| crystal | space group | system | theory | result |
|---|---|---|---|---|
| MgPb2I6 | C2/m, #12 | freestanding sheet, 3 layers thick | SCAN+rVV10 | ionization energy 6.36 eV |
| wolframite InTaO4 | - | yttrium replacing tantalum (YTa), substituted fraction x = 1/4 | DFT (PBEsol) | total spin moment per cell 2 μB; largest atomic spin magnetic moment 0.310 μB |
| PtPd3Ga4 | R3, #146 | - | r2SCAN+SOC | density of electronic states g(E) within roughly 0.4 eV on either side of the Fermi level 0.248 states/eV per atom |
| CuCo2As2O8 | P-1, #2 | (0 0 1) facet, 18.7-Å-thick slab | DFT (PBEsol) | work function 6.00 eV |
| AgBSe2 | I-42d, #122 | (1 1 0) facet, 10.0-Å-thick slab | r2SCAN meta-GGA | E_surf 0.18 J/m² |
| HfZr12Zn3 | P4/mmm | neutral Hf-on-Zr antisite (site 1 of 5), 32-atom cell | MGGAC | density of electronic states g(E) within roughly 0.4 eV on either side of the Fermi level 0.944 states/eV per atom |
| Zr4SnS8 | R-3m, #166 | neutral native zirconium interstitial (Zr_{i}), 26-atom supercell, elemental reference states | r2SCAN meta-GGA | formation enthalpy -0.78 eV |
| Ta2W3Mo2 | - | (10-11)-oriented film, roughly 11 angstroms thick, using the ordered phase's crystallographic axes, outermost tantalum atoms replaced by aluminum | r2SCAN meta-GGA | computed E_gap 0.00 eV |